| compound | space group | theory | remark | alloy formation enthalpy from the Fmmm parent compounds Ta5Nb4 and Ti5Nb4 [meV atom⁻¹] |
|---|---|---|---|---|
| Ta2Ti3Nb4 | Fmmm | HSE06 | doubtful: the cell and its end members may not have kept one structure | 33.65 |